Calculated properties

TiMo2ReS8 (P3m1) by PBE+D3(BJ) → formation enthalpy -0.93 eV/atom